First-principles data

crystal	space group	functional	surface energy [J/m2]
T′-La2PdO4(1 0 2) surface	I4/mmm, no. 139	r2SCAN	1.10